DFT results

tetragonal SnSi₂ (I4̄m2) by HSE -> theoretical bandgap 0.83 eV
trigonal PdAuSb₂ (P3̄m1) by r²SCAN -> (ρλ)_ab 11.27 10⁻¹⁶ Ω m², ρλ along the c-axis 14.48 10⁻¹⁶ Ω m²
tetragonal Rh₅Zn (P4/mmm), (001) in-plane biaxial strain of +0.8% by HSE (remark: without LO-TO splitting) -> highest phonon wavenumber at q = 0 (without LO–TO splitting) 236 cm-1
Mg5NiO6 (C2/m) by r2SCAN+rVV10 -> formation energy from the elements -2.72 eV atom⁻¹